Ba3ThSe7 in Imm2, orthorhombic by DFT-HSE06 -> E_f -1.85 eV atom⁻¹